Sc<sub>3</sub>Cu<sub>2</sub>Zn (space group No. 164), neutral Zn vacancy defect, 36-atom cell, from the pure elements by HSE (remark: doubtful: it includes the strain energy of another functional's geometry) => formation energy E<sub>f</sub> 1.42 eV
(010) V<sub>3</sub>C surface (space group No. 62), 16.4 Å film by r²SCAN => mean NN distance 2.081 Å, geometric slab thickness excluding atomic radii 15.32 Å, minimum interatomic distance 1.972 Å
NbWMo<sub>3</sub> (space group No. 107) by rev-vdW-DF2 => N(E) within ~0.2 eV of E<sub>F</sub> 0.499 states/eV per atom
WTe<sub>2</sub> (space group No. 187), atomically thin sheet, 1 layer by HSE06+BSE => lowest direct exciton binding energy 0.388 eV, energy of the first bright exciton 1.071 eV